Computed values

| Formula | Symmetry | Theory | Remark | Total energy per atom referenced to the zinc-blende (B3) structure [meV/atom] |
|---|---|---|---|---|
| hexagonal Ge1 Si1 | P-6m2, no. 187 | HSE06 hybrid DFT | doubtful: it includes the strain energy of another functional's geometry | 10.79 |
| tetragonal Al1 As1 | P4_2/mnm, no. 136 | GFN1-xTB (tight binding) | - | 65.03 |